According to r2SCAN+rVV10, zinc blende AlN with Ca on 4.17% of the cation sites and Ge on 4.17% of the cation sites (stress-free, one quasi-random Al44Ca2Ge2N48 cell) (remark: not checked against measurements) has an energy relative to the wurtzite phase of 62.3 meV per formula unit.

At the PBEsol ΔSCF on r2SCAN+rVV10 geometries level, a surface N atom (bonded to H and Si, and to Si of the adsorbate; donating an H bond to N; level with the adsorbate-free surface's top heavy atom) beside the adsorbed product of the step N-H* + Si2Cl6 → N-Si(SiCl3)Cl2* + HCl (SiCl3 = trichlorosilyl) on (101) face of alpha-cristobalite (SiO₂) bearing 4.9 NH₂ groups per square nanometer (θ = 0.61 nm⁻²) (remark: its lab check passed, but had no case like this; one of several forms of this termination; the surface is metastable, as it has a lower form; the product may have lower forms) shows a core-level N 1s binding energy (from the vacuum level of the adsorbate-free surface, calibrated to one measured line) of 402.73 eV.

At the r2SCAN+rVV10//rev-vdW-DF2 level, cyclo[CH(O)CHCH2CH2CHCH] adsorbed on Rh(100) (remark: the same calculation in rev-vdW-DF2 missed its lab check) shows a formation energy (against H2O(g), CH4(g) and H2(g)) of 5.15 eV.

According to RPBE on r2SCAN geometries, a Re atom occupying a Si lattice site in MoSi₂ (I4/mmm) (chemical potentials bounded by the elemental phases or spontaneous vacancy formation, competing compounds not considered) (remark: not checked against measurements; may not be converged with the cell's size) has a solution energy (Mo-rich, Re from bulk Re) of 3.18 eV and a solution energy (Si-rich, Re from bulk Re) of 3.87 eV.

According to DFT (r2SCAN), an O atom (bonded to 2 In, 1 Ga and 1 Zn; 3.91 Å from the defect) at interstitial H (charge +1; as a hydroxyl; nearest metals In at 2.6 Å, Zn at 2.7 Å, In at 2.7 Å, Ga at 2.7 Å and In at 3.0 Å) in amorphous In-Ga-Zn oxide (In:Ga:Zn = 2:1:2) (remark: such values missed their lab check; a learned potential made the glass) has a quadrupole coupling C_Q of ¹⁷O of -2.82 MHz and a field-gradient asymmetry η of 0.73.

According to DD-PBE0, the fluorine-on-oxygen substitutional defect in InGaZnO₄ (amorphous) (original O-site coordination: 1 Zn + 3 In at 1.97, 2.06, 2.20 and 2.21 Å, respectively) (remark: a learned potential made the glass; not checked against measurements; one site in one model) has a Fermi level, counted upwards from the conduction band minimum, at which the ion takes two electrons and parts into a neutral O vacancy and a distant ion (charge +1) of -0.38 eV.

According to rev-vdW-DF2, TiF₄* + SiCl₃* → TiF₃* + SiCl₃F* on the Si/Ti-terminated C54-TiSi₂(131) surface, Miller indices referred to axes a < b < c (remark: this method puts whole depositions too far uphill) has a reaction energy (each species adsorbed separately) of 1.22 eV.

At the DFT (PBEsol) level, (Sr, Hf) co-substituted perovskite CaTiO₃ (6 Sr on Ca sites and 6 Hf on Ti sites per 8 formula units) (single stress-free SQS cell, P1, axes a_pc ≤ b_pc ≤ c_pc) (remark: not checked against measurements) shows a lattice constant a of 3.995 Å, a lattice constant b of 4.003 Å, a lattice constant c of 4.037 Å and a volume per formula unit of 64.55 Å³.

According to a mean-field microkinetic model on r2SCAN+rVV10//rev-vdW-DF2 (worse than guessing on published processes), the thermal ALD cycle Ru(dmbd)(CO)₃ / purge / O₃ / purge for Ru on Ru(101̄1) (doses: 10 Pa for 2 s then 100 Pa for 10 s, with 5 s purges, dmbd: 2,3-dimethylbutadiene) (remark: this model missed its lab check; the precursor already loosens a ligand as it lands; the model has no sink for the precursor's carbon, so any that stays limits growth; saturation is unsure, as dense layers rebuild the surface; no growth of Ru, with solid RuO2 favoured; that may be false, as this functional puts deposition too far uphill) has a net Ru growth per cycle (100 °C) of 0.00 atoms/nm² and a net Ru growth per cycle (200 °C) of 0.00 atoms/nm².

At the binary-encounter-Bethe (BEB) theory on G0W0 levels//ωB97X-D3(BJ) level, gaseous HiPr-amd (name: N,N'-diisopropylacetamidine) (remark: not checked against measurements) shows an electron-impact ionization rate coefficient (Maxwellian electrons, kT = 2 eV) of 7.5e-16 m³/s, an electron-impact ionization rate coefficient (Maxwellian electrons, kT = 3 eV) of 5.6e-15 m³/s, an electron-impact ionization rate coefficient (Maxwellian electrons, kT = 5 eV) of 3.6e-14 m³/s and an electron-impact ionization rate coefficient (Maxwellian electrons, kT = 10 eV) of 1.9e-13 m³/s.

At the ωB97M-V//ωB97X-D3(BJ) level, the gas-phase dissociative ionization e⁻ + MnCp(CO)(SMe2) → Mn(CO)(SMe2)⁺ + Cp + 2 e⁻ (remark: not checked against measurements) shows a thermochemical threshold energy at 0 K of 8.83 eV.

According to r2SCAN+rVV10//rev-vdW-DF2, SiH3SiH2 adsorbed on Si-terminated NiSi2(111) precovered with 1.7 PF3 per nm² (1.15 nm² cell) (remark: the same calculation in rev-vdW-DF2 missed its lab check on clean surfaces; an adsorbed state may be short-lived) has a formation energy (against SiH4(g) and H2(g)) of -0.87 eV and a change in adsorption energy from the clean surface (positive if weaker) of -0.08 eV.

At the DFT (r2SCAN) level, a Zn atom (bonded to 4 O; 2.32 Å from the defect) at interstitial H (charge +1; as a hydroxyl; nearest metals Zn at 2.3 Å, Zn at 2.5 Å, Zn at 2.5 Å, In at 2.6 Å and Zn at 2.7 Å) in indium zinc oxide (amorphous, 1 In per 2 Zn) (remark: not checked against measurements; a learned potential made the glass; without the cell's charged background, about 0.2 eV higher per unit of positive charge; with the core hole its sign may differ) shows an initial-state Zn 1s binding-energy shift (relative to its element's mean in the defect-free film) of -0.25 eV and an initial-state Zn 1s binding-energy shift (relative to the same atom without the defect) of 0.00 eV.

At the DFT (r2SCAN) level, beryllium interstitial at the 90° Shockley partial in Si (Fd3̄m) (Burgers vector 1/6⟨112⟩, line along ⟨110⟩, glide plane (111), core structure: glide set, with the double-period reconstruction, one defect per 15.4 Å of line) (remark: this method missed its lab check) shows a binding energy to the dislocation (positive if they attract, Fermi level at mid-gap, charge 0 at the core and +1 in the bulk) of 0.62 eV, a binding energy to the dislocation (positive if they attract, charge +2) of 0.54 eV, a binding energy to the dislocation (positive if they attract, charge +1) of 0.50 eV and a binding energy to the dislocation (positive if they attract, charge 0) of 0.78 eV.

According to r2SCAN+rVV10, Y- and W-codoped o-ZrO₂ (Pca2₁), Y at 6.25% and W at 3.12% of the cation sublattice (zero pressure, single Zr₂₉Y₂WO₆₄ SQS realization, uniform (no nucleation or domain walls) switching through the tetragonal phase) has a mean travel of the anions relative to the cations of 0.568 Å and an effective charge of an anion over its travel of -1.97 e.

According to LDA on r2SCAN+rVV10 geometries, a short-circuited Mo(110)/HfO₂(001)/Mo(110) capacitor with a polar Pca2_1 film (8 cation planes (abrupt, single domain), bcc molybdenum strained to the film, P with respect to cubic fluorite, 1/2 O vacancy and 1/2 N addition per outermost cation at the top interface, P pointing toward the top interface) (remark: not checked against measurements) has an out-of-plane electric field in the film (negative if it opposes the polarization) of -1.3 MV/cm.

According to ωB97M-V/C-PCM//B3LYP-D4, the aqueous cleavage of the Si-O bond of Si(OH)2F-OH by HO2⁻ (keeping its O-O bond) (3 further explicit waters, etchant at 1 mol/L, associative path) (remark: this method missed its lab check) has a Gibbs energy of the reactant complex relative to the separated reactants (25 °C) of -26.7 kJ/mol, a Gibbs energy of the first transition state relative to the separated reactants (Si-O forms, 25 °C) of 0.3 kJ/mol, a Gibbs energy of the intermediate relative to the separated reactants (adduct, 25 °C) of -27.0 kJ/mol, a Gibbs energy of the second transition state relative to the separated reactants (Si-O breaks and H transfer, 25 °C) of 29.0 kJ/mol and a Gibbs energy of the product complex relative to the separated reactants (25 °C) of -9.9 kJ/mol.

According to rev-vdW-DF2, the band of the Hf-Cl stretch of Cl bonded to Hf (mixed with the Cu-O stretch of O bonded to three Cu and Hf; one mode per cell) at the reacting site after the step HfCl4 → HfCl3* + Cl* on bare Cu₂O(111) surface (cell area 1.2 nm²) (remark: another termination may be more stable; the product may have lower forms) has a mean length of the stretching bonds of 2.355 Å.

According to hybrid DFT (HSE06), a C-on-Si antisite paired with a Cl atom occupying a C lattice site in 4H-SiC (4H polytype, charge +2, spin 1/2, on the hexagonal site of Si and the quasi-cubic site of C, about Cs symmetry, nucleus: Cl with 3 Si at 2.22 to 2.27 Å and 1 C at 2.53 Å, part of the defect, 2.53 Å from the atom with the most spin) (remark: the isotropic part lacks core polarization; in a test radical the isotropic part was over 25% off the all-electron value) has an isotropic ³⁵Cl hyperfine coupling a of 57.5 MHz and an axial ³⁵Cl hyperfine coupling b (A∥ = a + 2b) of 1.42 MHz.

According to RPBE + transition-state theory with a kT/h prefactor, a germanium dangling bond back-bonded to three germanium atoms near the interface of Al₂O₃ with Ge(001) (0.6 Å into the Ge from interface 2, the lower (001) face of Ge against Al2O3, total charge 0, reaction: among the atoms of Ge• + HCl, a step that breaks O-Al, Al-Cl, O-H and Al-Cl and forms Ge-Cl, Ge-H and Al-O) (remark: one path at one site in one model; a more direct path may be much lower; more than one step, with one saddle converged; not checked against measurements) has a log10 of the zero-point-corrected forward rate per second (at 125 °C) of -19.3, a log10 of the zero-point-corrected forward rate per second (at 400 °C) of -5.9, a log10 of the zero-point-corrected reverse rate per second (at 125 °C) of 4.3 and a log10 of the zero-point-corrected reverse rate per second (at 400 °C) of 8.0.

According to DFT (r2SCAN), vacancy-mediated migration of Rh in ZrC (Fm3̄m) (on the C sublattice, in a pair with one C vacancy) has a Bader charge of Rh (at the transition state) of -1.08 e, a magnetic moment of Rh (at the transition state) of 0 μB, a relaxation volume (at the transition state) of 20.9 Å³, a shortest Rh-C distance (at the transition state) of 2.06 Å and a shortest Rh-Zr distance (at the transition state) of 2.51 Å.

According to hybrid DFT (HSE06), a Cd atom occupying a Si lattice site in zinc-blende Si₀.₅Ge₀.₅ (an ordered alloy, charge -1, spin 1/2, about Cs symmetry, nucleus: Si with 4 Ge at 2.39 to 2.41 Å, 6.2 Å from the atom with the most spin, mean of 2 alike) (remark: sensitive to the k-mesh; the isotropic part lacks core polarization) has a principal ²⁹Si hyperfine value (smallest in size) of -6.20 MHz, a principal ²⁹Si hyperfine value (middle in size) of -6.61 MHz and a principal ²⁹Si hyperfine value (largest in size) of -17.4 MHz.

At the PBEsol on r2SCAN geometries level, one impact of a neutral 50 eV Ar atom on aminated monoclinic HfO2(001), with 3.8 bridging NH2 and 3.8 bridging OH per nm², after adding 3.8 HF per nm² (normal incidence, b(F) = 0.12 Å and b(Hf) = 1.94 Å, with F 0.3 Å above and Hf 0.8 Å below the top, T_s = 0 K) (remark: not checked against measurements; one trajectory, not a mean) shows a lasting energy change (of the relaxed slab and whatever left it, at rest, over the untouched slab and the free projectile) of 3.13 eV.

According to DFT (r2SCAN), an As-on-Ga antisite paired with a H interstitial defect in zinc-blende GaAs (charge +1, C3v symmetry, local vibrational mode: the 2nd highest of 2, a bend or wag of H across its bond to As, 2-fold degenerate) has an isotope shift of the harmonic wavenumber (D in place of the defect's H) of -211.9 cm-1 and a harmonic H/D wavenumber ratio (D in place of the defect's H) of 1.408.